crystal	symmetry	functional	distance from selenium to the closest atom in its first coordination shell [Å]	longest center-to-vertex distance in the Se coordination polyhedron [Å]
Ge6SSe2Te3	#12	GGA-PBE	2.843	2.853
SnGe5Se6	#6	GGA-PBEsol	2.634	3.069
Hf2Sn2Se3S5	#8	PBE+D3(BJ)	2.668	2.741
Sn2Sb2Se5	#8	r²SCAN	2.660	3.242
Pd3Bi2Se2	C2/m	GGA-PBE	2.483	2.490
InGaSSe	Pm	PBE+D3(BJ)	2.488	2.622
InGaAl2Se6	Pm	GGA-PBEsol	2.327	2.624